DFT results

Within optB88-vdW//rev-vdW-DF2, Mo(HBr)NBr3 bound to the (001) face of β-Mo2N terminated by both molybdenum and nitrogen (remark: the same calculation in rev-vdW-DF2 missed its lab check; some starts fell apart, so it may be short-lived) is found to have a formation energy (against Mo(s), HBr(g), NH3(g) and H2(g)) of -6.13 eV.

SiH2CH3 adsorbed on Si-terminated tetragonal MoSi2(112) precovered with 3.6 (Cp) per nm² (1.65 nm² cell) was studied in optB88-vdW//rev-vdW-DF2 (remark: the same calculation in rev-vdW-DF2 missed its lab check on clean surfaces; the layer rearranges into a higher form than its reference, and a lower one may exist; the search may have missed a lower arrangement of the layer), where its formation energy (against CH4(g), SiH4(g) and H2(g)) equals 0.20 eV.

Within HISS, hydrogen interstitial near the interface between orthorhombic Hf0.5Zr0.5O2(100) and amorphous SiO2 (6.4 Å into the amorphous SiO2 from interface 1, bonded to 1 O at charge +1, bonded to 1 Si at charge -1, Fermi level at the VBM of orthorhombic Hf0.5Zr0.5O2, against H2 molecules) (remark: one site in one model; the H stays a proton, with its electrons on the stack's own atoms; not checked against measurements) is found to have a formation energy (charge 0) of 2.39 eV.

SiH3SiHSiH3 adsorbed on Si-terminated tetragonal WSi2(112) precovered with 12.9 O per nm² (1.24 nm² cell) was studied in optB88-vdW//rev-vdW-DF2 (remark: the same calculation in rev-vdW-DF2 missed its lab check on clean surfaces; the surface itself rearranges; may include a further rebuilding of the surface), where its formation energy (against SiH4(g) and H2(g)) equals -0.62 eV and its change in adsorption energy from the clean surface (positive if weaker) equals 0.54 eV.

CCCCC adsorbed on the Al/Cu-terminated (001) surface of η2-CuAl, indexed with b < c < a was studied in r2SCAN+rVV10//rev-vdW-DF2 (remark: the same calculation in rev-vdW-DF2 missed its lab check), where its formation energy (against CH4(g) and H2(g)) equals 10.60 eV.

Within r2SCAN+rVV10//rev-vdW-DF2, SiH2CH3* on Si-terminated NiSi2(111) precovered by PF3* at 1.7 nm⁻² (slab cell with a surface area of 1.15 nm²) (remark: the same calculation in rev-vdW-DF2 missed its lab check on clean surfaces; an adsorbed state may be short-lived) is found to have a formation energy (against CH4(g), SiH4(g) and H2(g)) of -0.61 eV and a change in adsorption energy from the clean surface (positive if weaker) of -0.03 eV.

Within HISS, N-for-Si substitution near the SiO2/Si(001) interface (1.5 Å into the Si from interface 2, at a site bonded to 2 O + 2 Si, Fermi level at the VBM of Si, against N2 molecules and Si) (remark: one site in one model; includes a wider rearrangement of the stack; its rebonding leaves an atom further out short of a bond; not checked against measurements) is found to have a formation energy (charge +1) of 2.47 eV and a formation energy (charge 0) of 2.51 eV.

HCOO adsorbed on Ru(10-15) precovered with 2.4 Me-amd per nm² (1.69 nm² cell, Me-amd: N,N'-dimethylacetamidinate) was studied in RPBE//rev-vdW-DF2 (remark: the same calculation in rev-vdW-DF2 missed its lab check on clean surfaces), where its formation energy (against H2O(g), CH4(g) and H2(g)) equals 1.68 eV.